Computed values

According to r2SCAN+rVV10, NaV2F6 in P-31m (remark: the magnetic order is undecided) has a magnetization M of 0.6 Bohr magnetons per atom.
According to PBE, Ta6RhSn in Pm-3 has a magnetization M of 0.0 Bohr magnetons per atom.
At the r2SCAN+rVV10 level, Hf2ON2 in I-42d shows a magnetization M of 0.0 Bohr magnetons per atom.
At the r2SCAN+U level, RbCo(SeO4)2 in P-3 (remark: the magnetic order is undecided) shows a magnetization M of 0.3 Bohr magnetons per atom.
At the r2SCAN level, PaMn2P2 in I4/mmm shows a magnetization M of 0.0 Bohr magnetons per atom.
According to PBE, Cs2ZrTe3 in C2/m has a magnetization M of 0.0 Bohr magnetons per atom.
According to r2SCAN, MnCuZnAl in F-43m has a magnetization M of 0.9 Bohr magnetons per atom.
At the r2SCAN+rVV10 level, Rb3FeCl5 in Cmcm (remark: the magnetic order is undecided) shows a magnetization M of 0.4 Bohr magnetons per atom.
At the r2SCAN+rVV10 level, KRuO4F in R3 shows a magnetization M of 0.0 Bohr magnetons per atom.
At the r2SCAN level, Cu5F14 in P-1 shows a magnetization M of 0.1 Bohr magnetons per atom.
At the HSE06 level, K2Pt3S4 in R-3m shows a magnetization M of 0.0 Bohr magnetons per atom.
According to r2SCAN, ZrZnBi in P4/nmm has a magnetization M of 0.0 Bohr magnetons per atom.
According to r2SCAN+rVV10, Rh3Te8 in R-3 has a magnetization M of 0.0 Bohr magnetons per atom.
At the r2SCAN+rVV10 level, MgSn3Br8 in R-3m shows a magnetization M of 0.0 Bohr magnetons per atom.
According to PBE, Cs3TeI in R-3 has a magnetization M of 0.0 Bohr magnetons per atom.
According to r2SCAN, BaMn4GeSe3 in Amm2 has a magnetization M of 0.0 Bohr magnetons per atom.